At the PBEsol level, the (11-20) rhombohedral NiCu3Al3 surface [#160] (6.7 Å thin film) shows a WF of 4.51 eV.
According to r2SCAN+SOC, a thin film exposing the (110) face of PtCuAl (around 8 angstroms thick, outermost copper swapped out for cobalt) (remark: doubtful) has a WF of 4.53 eV.
At the SOGGA level, the (100) orthorhombic Y3Pt surface [#62] (3.5 Å thin film) shows a WF of 2.68 eV.
At the MVS level, a thin film exposing the (101) face of tungsten digermanide (around 12 angstroms thick, outermost germanium swapped out for arsenic) shows a WF of 4.98 eV.
At the PBEsol level, the (010) orthorhombic HfNbN2 surface [#57] (10.5 Å thin film) shows a WF of 3.55 eV.
At the r2SCAN level, the (110) cubic TiPtCuAl surface [#216] (8.6 Å thin film) shows a WF of 4.41 eV.
At the PBEsol level, the (110) cubic Nb3Cr surface [#225] (4.5 Å thin film) shows a WF of 4.43 eV.
According to PBEsol, a neutral bismuth-on-tellurium antisite (Bi_{Te}) (next to 2 Bi and 1 Sb) in a sheet of Bi2Sb2S3Te3 (simulation box of 20 atoms) (remark: doubtful) has a WF of 5.07 eV.
According to optB88-vdW, the (11-20) trigonal Hf3NbC2Si2 surface [#156] (8.0 Å thin film) has a WF of 3.78 eV.
At the vdW-DF-C09 level, the (110) orthorhombic Hf3ZnO surface [#63] (6.4 Å thin film) shows a WF of 2.99 eV.
According to LDA, the (001) surface of SrYSb [I4/mmm] (8.6 Å film) has a WF of 0.90 eV.
According to r2SCAN, the (110) ε-dititanium nitride surface (3.5 Å thin film) has a WF of 3.72 eV.
At the PBEsol level, a thin film exposing the (001) face of NiCu (around 12 angstroms thick, outermost copper swapped out for ruthenium) shows a WF of 5.03 eV.
According to PBEsol, the (010) orthorhombic Au2Cu surface [#62] (4.0 Å thin film) (remark: doubtful) has a WF of 5.19 eV.
According to r2SCAN, the (110) surface of MnCo3B2 [Fmm2] (3.6 Å film) has a WF of 4.08 eV.
At the r2SCAN+SOC level, the (100) surface of Au2Ag2SnBi [I4mm] (4.1 Å film) shows a WF of 3.80 eV.